triclinic Mn(AsF6)2 (P-1, No. 2)
functional: r²SCAN+U+rVV10
2p orbital population per F atom (occupied states): 5.5
centroid of the occupied F 2p PDOS (E_VBM = 0): -3.61 eV

trigonal ordered Cs0.5K0.5B4O6F (P321, No. 150)
functional: r2SCAN meta-GGA
5p orbital population per Cs atom (occupied states): 6.0
centroid of the occupied Cs 5p PDOS (E_VBM = 0): -5.49 eV
3p orbital population per K atom (occupied states): 6.0
centroid of the occupied K 3p PDOS (E_VBM = 0): -10.49 eV
2p orbital population per B atom (occupied states): 1.1
centroid of the occupied B 2p PDOS (E_VBM = 0): -4.64 eV

orthorhombic V12PtGa3 (Pmmm, No. 47)
functional: r2SCAN meta-GGA
4p orbital population per Ga atom (occupied states): 2.7
DOS-weighted average of E − EF over occupied Ga 4p states: -2.92 eV

monoclinic Cr4Zr3NbF24 (Pm, No. 6)
functional: r²SCAN+U
3d orbital population per Cr atom (occupied states): 4.2
centroid of the occupied Cr 3d PDOS (E_VBM = 0): -2.02 eV
4d orbital population per Zr atom (occupied states): 1.5
centroid of the occupied Zr 4d PDOS (E_VBM = 0): -7.60 eV
4d orbital population per Nb atom (occupied states): 2.5
centroid of the occupied Nb 4d PDOS (E_VBM = 0): -5.46 eV